DFT results

monoclinic Ag4InS8Y3 (C2/m) by HSE06 hybrid DFT => calculated energy gap 2.03 eV
orthorhombic CdLuNO (Pmma) by r2SCAN meta-GGA (remark: doubtful) => direction-averaged hole mass mh (harmonic mean) 0.700 m_e
tetragonal ordered Cd0.2Zn0.8O (I-4m2) by DFT-LDA => average volume per atom 12.3 Å^3/atom
VH (Cccm), on the lattice of TaH by DFT-LDA => D(E) averaged from about 0.2 eV below to about 0.2 eV above EF 0.504 states/eV per atom, ⟨vF⟩ 3.136 10⁵ m/s
Sc3Se2S (Immm) by SevenNet-0 (machine-learned potential) => softest optical mode frequency at q = 0 (negative if unstable) 76.87 1/cm
tetragonal Au2MgMnN2Ni4 (I4/mmm) by DFT-LDA (remark: not the ground state) => calculated energy gap 0.00 eV
tetragonal ordered Hf0.5Zr0.5Ag5 (I4/mmm) by rev-vdW-DF2 => D(E) averaged from about 0.4 eV below to about 0.4 eV above EF 0.516 states/eV per atom
cubic BiNa3S4 (I-43m) by PBEsol+D3(BJ) => average volume per atom 21.2 Å^3/atom